Calculated properties

We ran r²SCAN ΔSCF on r²SCAN+rVV10 geometries on a surface Ni atom (bonded to 4 Si, and to Zr of the adsorbate; 0.1 Å below the adsorbate-free surface's top heavy atom) beside intact adsorbed Zr(NMe2)4 on NiSi(010) (clean surface, Pnma indexing, b = shortest axis) (at a coverage of 0.44/nm²) (remark: its lab check passed, but had no case like this; the thin slab distorts; the surface is metastable, as it has a lower form; partly dissociated, with a bond stretched by over 18%; its calibration, in a metal, may not carry over) and found that its Ni 2p3/2 core-level binding energy (CLBE, Fermi-level reference, aligned to one measured peak) is 853.11 eV.